| Crystal | Space group | Case | Theory | Result |
|---|---|---|---|---|
| Sn2SiC | R3m | - | r2SCAN+rVV10 | lattice parameter a 3.628 angstrom; c-axis length 20.92 angstrom; volumetric mass density 5.798 g/cm^3; mean nearest-neighbour (NN) spacing 2.143 angstrom; minimum distance from Si to its nearest neighbors 1.815 angstrom; maximum distance from Si to its first-shell neighbors 1.815 angstrom |
| InGaNAs | R3m | biaxially strained by -1.2% in the (0001) plane | PBE | lattice parameter a 3.669 angstrom; c-axis length 20.06 angstrom; volumetric mass density 5.827 g/cm^3; mean nearest-neighbour (NN) spacing 2.271 angstrom; minimum distance from As to its nearest neighbors 2.553 angstrom; maximum distance from As to its first-shell neighbors 2.577 angstrom |